| compound | space group | method | result | measured |
|---|---|---|---|---|
| Co8O9 | P-31m | r2SCAN+U | ΔHf -1.15 eV per atom | - |
| TlOF (thallium oxyfluoride) | Fddd | HSE06 | computed smallest direct gap 0.65 eV | - |
| CsTlSr2Cl6 | I4/mmm | r2SCAN | magnetization M 0.00 Bohr magnetons per atom | - |
| Rh7Ge | P-6m2 | r2SCAN | magnetization M 0.00 Bohr magnetons per atom | - |
| U5ON3 | P21/m | r2SCAN | energy released upon reaction with solid Fe 0.00 eV per atom; first-stage gravimetric Fe uptake capacity 0.0 % | - |
| BaAc2SeF6 | P-3m1 | r2SCANh | computed band-gap energy 4.63 eV | - |
| KLiZnSe2 | I-4m2 | r2SCAN+rVV10 | atomic volume 22.7 Å^3/atom | - |
| UGeAs | I4/mmm | r2SCAN | maximum magnetic moment on an individual atom 1.83 Bohr magnetons; saturation magnetisation μ_0M_s 0.00 T; spin polarization ratio at the Fermi energy (absolute value) 0.0 %; ferromagnetic stabilization energy relative to the lowest competing magnetic order -67.6 meV per magnetic atom | - |
| TaNbOs | Amm2 | r2SCAN | magnetization M 0.00 Bohr magnetons per atom | - |
| Ni5V2O8F4 | P-1 | r2SCAN | ΔHf -2.03 eV per atom | - |
| CsLa2Br4Cl | I4/mcm | HSE06+D3 | computed smallest direct gap 0.82 eV; density ρ 5.16 g/cm^3; formation energy with respect to competing phases 48 meV per atom | - |
| SbPO4 (antimony phosphate) | P21/m | r2SCAN+U | density ρ 4.29 g/cm^3; formation energy with respect to competing phases -109 meV per atom | density = 4.45 g/cm³ (X-ray density) |
| ZnPo | F-43m | HSE06 | computed band-gap energy 0.47 eV | - |
| K3P7 | R3m | HSEsol | computed band-gap energy 2.10 eV | - |
| Rb3Lu(O2)3 | P63/m | r2SCAN | atomic volume 20.6 Å^3/atom | - |
| SrV2Cl6 | P-31m | r2SCAN+U | frozen-geometry energy gain of ferromagnetic over antiparallel order -4.6 meV per magnetic atom; Δ(E_AFM − EFM) per +1% volumetric strain 0.46 meV per magnetic atom; relative volume excess of the ferromagnetic state over the antiparallel spin state 0.17 %; ratio of local moment magnitudes in the ferromagnetic state to those in the antiferromagnetic state 1.01; magnitude of the change in the energy difference between parallel and antiparallel spin configurations on 1% volume expansion 0.46 meV per magnetic atom; absolute volumetric strain at which the two magnetic states would have equal energy 6.7 % | - |